DFT results

diffusion of the interstitial H in bulk tetragonal WSi2
functional: RPBE
remark: the same calculation in r2SCAN missed its lab check
migration energy: 0.31 eV

TaC (Fm-3m), osmium diffusion via vacancies, substituting for C, as a complex with a vacant C site
functional: PBEsol on r2SCAN geometries
remark: not checked against measurements; activation energies built on it missed their lab check
E_m (3D): 2.63 eV
maximum saddle-point energy of the dopant-moving jumps, with the lowest dopant–vacancy pair as zero: 1.43 eV

diffusion of the pair of substitutional S and a vacancy on Si sites in bulk tetragonal MoSi2
functional: r2SCAN+rVV10
remark: the same calculation in r2SCAN missed its lab check
migration energy: 1.17 eV

Re (P6_3/mmc), lanthanum diffusion via vacancies, substituting for Re, as a complex with a vacant Re site
functional: optB86b-vdW on r2SCAN geometries
remark: not checked against measurements
E_m (3D): 2.56 eV
maximum saddle-point energy of the dopant-moving jumps, with the lowest dopant–vacancy pair as zero: 2.56 eV